Computed values

Formula  Symmetry  Functional  Result
C8H20N2O4  #2  r2SCAN+rVV10  N 2p orbital occupancy per atom 3.9; occupied N 2p band center relative to the valence band maximum -5.99 eV
Y-Zr-In compound Y5ZrIn6  #12  r2SCAN  Y 4d orbital occupancy per atom 2.1; Y 4d-band center vs. E_F (occupied states) -1.85 eV; Zr 4d orbital occupancy per atom 3.0; Zr 4d-band center vs. E_F (occupied states) -1.56 eV; In 5s orbital occupancy per atom 1.1; In 5s-band center vs. E_F (occupied states) -5.82 eV
tetragonal tungsten bronze Ta5CeK2O15  -  r2SCAN+U  K 3p orbital occupancy per atom 6.0; occupied K 3p band center relative to the valence band maximum -13.38 eV; Ce 5d orbital occupancy per atom 1.1; occupied Ce 5d band center relative to the valence band maximum -4.65 eV; Ce 4f orbital occupancy per atom 1.2; occupied Ce 4f band center relative to the valence band maximum -0.29 eV
BaMg2AuGe  I4mm  r2SCAN  Ge 4p orbital occupancy per atom 4.2; Ge 4p-band center vs. E_F (occupied states) -1.82 eV
Zr4BBr6  Pbam  r2SCAN+rVV10  Zr 4d orbital occupancy per atom 2.8; Zr 4d-band center vs. E_F (occupied states) -3.16 eV; B 2p orbital occupancy per atom 2.6; B 2p-band center vs. E_F (occupied states) -2.70 eV; Br 4p orbital occupancy per atom 5.3; Br 4p-band center vs. E_F (occupied states) -5.36 eV
AlTa4C2S  #187  r2SCAN  Ta 5d orbital occupancy per atom 4.0; Ta 5d-band center vs. E_F (occupied states) -4.09 eV; Al 3p orbital occupancy per atom 2.2; Al 3p-band center vs. E_F (occupied states) -3.44 eV; C 2p orbital occupancy per atom 3.3; C 2p-band center vs. E_F (occupied states) -5.57 eV
Ni4Sc3Ge2Si2  #71  r2SCAN  Sc 3d orbital occupancy per atom 1.9; Sc 3d-band center vs. E_F (occupied states) -2.30 eV; Ni 3d orbital occupancy per atom 8.9; Ni 3d-band center vs. E_F (occupied states) -2.19 eV; Ge 4s orbital occupancy per atom 1.4; Ge 4s-band center vs. E_F (occupied states) -9.53 eV
YMgNi4  F-43m  r2SCAN  Y 4d orbital occupancy per atom 2.7; Y 4d-band center vs. E_F (occupied states) -2.53 eV; Ni 3d orbital occupancy per atom 8.9; Ni 3d-band center vs. E_F (occupied states) -1.78 eV
TaWSe4 (tantalum tungsten selenide)  #6  r2SCAN+rVV10  Ta 5d orbital occupancy per atom 3.9; W 5d orbital occupancy per atom 4.9; occupied W 5d band center relative to the valence band maximum -2.72 eV; Se 4p orbital occupancy per atom 4.3; occupied Se 4p band center relative to the valence band maximum -3.14 eV
YAg2InS4 (yttrium silver indium sulfide)  #74  r2SCAN  Ag 4d orbital occupancy per atom 9.9; occupied Ag 4d band center relative to the valence band maximum -2.96 eV; Y 4d orbital occupancy per atom 1.7; In 5s orbital occupancy per atom 0.9; occupied In 5s band center relative to the valence band maximum -6.17 eV; In 5p orbital occupancy per atom 1.5
Zn2MgSeO6  #15  r2SCAN  Zn 3d orbital occupancy per atom 9.9; occupied Zn 3d band center relative to the valence band maximum -4.27 eV; Se 4p orbital occupancy per atom 1.4; occupied Se 4p band center relative to the valence band maximum -6.49 eV; O 2p orbital occupancy per atom 5.2; occupied O 2p band center relative to the valence band maximum -2.60 eV
Sc4GaSnO (scandium gallium tin oxide)  #63  r2SCAN  Sn 5s orbital occupancy per atom 1.4; Sn 5s-band center vs. E_F (occupied states) -7.89 eV; Sn 5p orbital occupancy per atom 3.4; Sn 5p-band center vs. E_F (occupied states) -2.44 eV; O 2p orbital occupancy per atom 4.9; O 2p-band center vs. E_F (occupied states) -6.72 eV
Sc-In-Ga compound Sc5InGa6  #71  r2SCAN  Sc 3d orbital occupancy per atom 1.9; Sc 3d-band center vs. E_F (occupied states) -1.76 eV; In 5s orbital occupancy per atom 1.1; In 5s-band center vs. E_F (occupied states) -5.45 eV; In 5p orbital occupancy per atom 1.9; In 5p-band center vs. E_F (occupied states) -3.96 eV
TiNbO4 (titanium niobium oxide)  #8  r2SCAN+U  Ti 3d orbital occupancy per atom 1.9; occupied Ti 3d band center relative to the valence band maximum -5.23 eV; Nb 4d orbital occupancy per atom 2.7; occupied Nb 4d band center relative to the valence band maximum -5.70 eV; O 2p orbital occupancy per atom 4.9; occupied O 2p band center relative to the valence band maximum -5.35 eV
ScNi3Si2  C2/m  r2SCAN  Sc 3d orbital occupancy per atom 1.9; Sc 3d-band center vs. E_F (occupied states) -2.42 eV; Ni 3d orbital occupancy per atom 8.9; Ni 3d-band center vs. E_F (occupied states) -2.48 eV; Si 3p orbital occupancy per atom 3.2; Si 3p-band center vs. E_F (occupied states) -4.00 eV
PaLaGe2O8  #119  r2SCAN  La 5d orbital occupancy per atom 1.1; occupied La 5d band center relative to the valence band maximum -2.45 eV; La 4f orbital occupancy per atom 0.2; occupied La 4f band center relative to the valence band maximum -1.52 eV; Pa 6d orbital occupancy per atom 1.5; occupied Pa 6d band center relative to the valence band maximum -3.08 eV
Tl3NpI8 (thallium neptunium iodide)  #21  r2SCAN+U  I 5p orbital occupancy per atom 5.2; I 5p-band center vs. E_F (occupied states) -1.69 eV
Nb-V-Rh compound Nb4V3Rh  #123  r2SCAN  Nb 4d orbital occupancy per atom 4.3; Nb 4d-band center vs. E_F (occupied states) -2.04 eV; V 3d orbital occupancy per atom 3.9; V 3d-band center vs. E_F (occupied states) -1.28 eV; Rh 4d orbital occupancy per atom 8.1; Rh 4d-band center vs. E_F (occupied states) -3.52 eV
olivine-type MgLiPO4  -  r2SCAN  P 3p orbital occupancy per atom 1.0; occupied P 3p band center relative to the valence band maximum -4.95 eV; O 2p orbital occupancy per atom 5.2; occupied O 2p band center relative to the valence band maximum -2.63 eV
SrGaMoO5 (strontium gallium molybdenum oxide)  #15  r2SCAN+U  Ga 4s orbital occupancy per atom 0.5; occupied Ga 4s band center relative to the valence band maximum -7.16 eV; Ga 4p orbital occupancy per atom 0.8; occupied Ga 4p band center relative to the valence band maximum -4.92 eV; Mo 4d orbital occupancy per atom 3.5; occupied Mo 4d band center relative to the valence band maximum -4.87 eV
AgAuBr4  C2/c  r2SCAN+rVV10  Ag 4d orbital occupancy per atom 9.9; occupied Ag 4d band center relative to the valence band maximum -2.21 eV; Au 5d orbital occupancy per atom 9.2; occupied Au 5d band center relative to the valence band maximum -4.36 eV; Br 4p orbital occupancy per atom 5.3; occupied Br 4p band center relative to the valence band maximum -2.50 eV
Ag3UCl2F6  C2/m  r2SCAN+U  Ag 4d orbital occupancy per atom 9.9; occupied Ag 4d band center relative to the valence band maximum -1.71 eV; U 6d orbital occupancy per atom 1.3; occupied U 6d band center relative to the valence band maximum -5.65 eV; U 5f orbital occupancy per atom 2.4; occupied U 5f band center relative to the valence band maximum -3.07 eV
CuFe2Cl8 (copper iron chloride)  #12  r2SCAN+U+rVV10  Cu 3d orbital occupancy per atom 9.3; occupied Cu 3d band center relative to the valence band maximum -3.49 eV; Fe 3d orbital occupancy per atom 5.8; occupied Fe 3d band center relative to the valence band maximum -5.39 eV; Cl 3p orbital occupancy per atom 5.5; occupied Cl 3p band center relative to the valence band maximum -1.78 eV
CdIrAsO6  P-31c  r2SCAN  Cd 4d orbital occupancy per atom 9.9; Cd 4d-band center vs. E_F (occupied states) -7.35 eV; Ir 5d orbital occupancy per atom 6.4; Ir 5d-band center vs. E_F (occupied states) -4.38 eV; As 4s orbital occupancy per atom 0.7; As 4s-band center vs. E_F (occupied states) -10.33 eV
Ca-Pd-Al compound CaPdAl4  #63  r2SCAN  Pd 4d orbital occupancy per atom 9.3; Pd 4d-band center vs. E_F (occupied states) -4.37 eV; Al 3p orbital occupancy per atom 2.3; Al 3p-band center vs. E_F (occupied states) -3.08 eV
KPdSb2 (potassium palladium antimonide)  #160  r2SCAN+rVV10  K 3p orbital occupancy per atom 6.0; K 3p-band center vs. E_F (occupied states) -15.20 eV; Pd 4d orbital occupancy per atom 9.3; Pd 4d-band center vs. E_F (occupied states) -3.79 eV; Sb 5s orbital occupancy per atom 1.7; Sb 5s-band center vs. E_F (occupied states) -9.43 eV
V-Mn-Ru compound V4MnRu  #65  r2SCAN  V 3d orbital occupancy per atom 3.9; V 3d-band center vs. E_F (occupied states) -1.95 eV; Mn 3d orbital occupancy per atom 5.9; Mn 3d-band center vs. E_F (occupied states) -2.20 eV; Ru 4d orbital occupancy per atom 7.3; Ru 4d-band center vs. E_F (occupied states) -3.49 eV
CsAg2HfF8 (cesium silver hafnium fluoride)  #12  r2SCAN  Cs 5p orbital occupancy per atom 6.0; occupied Cs 5p band center relative to the valence band maximum -6.51 eV; Ag 4d orbital occupancy per atom 9.6; occupied Ag 4d band center relative to the valence band maximum -1.86 eV; Hf 5d orbital occupancy per atom 1.4; occupied Hf 5d band center relative to the valence band maximum -4.93 eV
In2ZrF11  Ibam  r2SCAN  In 5s orbital occupancy per atom 0.4; occupied In 5s band center relative to the valence band maximum -4.79 eV; In 5p orbital occupancy per atom 0.5; occupied In 5p band center relative to the valence band maximum -3.00 eV; Zr 4d orbital occupancy per atom 1.4; occupied Zr 4d band center relative to the valence band maximum -2.93 eV
La3PdGe3  Imm2  r2SCAN  Ge 4s orbital occupancy per atom 1.4; Ge 4s-band center vs. E_F (occupied states) -8.38 eV; Ge 4p orbital occupancy per atom 2.9; Ge 4p-band center vs. E_F (occupied states) -2.29 eV
La2NiPt3Si4  P-4m2  r2SCAN  Pt 5d orbital occupancy per atom 8.9; Pt 5d-band center vs. E_F (occupied states) -4.37 eV; Si 3p orbital occupancy per atom 2.9; Si 3p-band center vs. E_F (occupied states) -3.78 eV
FeNiRh2  P4/mmm  r2SCAN  Fe 3d orbital occupancy per atom 6.5; Fe 3d-band center vs. E_F (occupied states) -3.40 eV; Ni 3d orbital occupancy per atom 8.7; Ni 3d-band center vs. E_F (occupied states) -1.94 eV; Rh 4d orbital occupancy per atom 8.3; Rh 4d-band center vs. E_F (occupied states) -2.73 eV